Computed values

r²SCAN run on Ag diffusion along the (10-12)[1-210] symmetric tilt grain boundary in hcp Ru (remark: this method missed its lab check) finished: energy of substitutional Ag relative to the lowest-energy Ag configuration there = 0.00 eV, substitutional silver–ruthenium vacancy pair energy relative to the most stable silver state there = 1.02 eV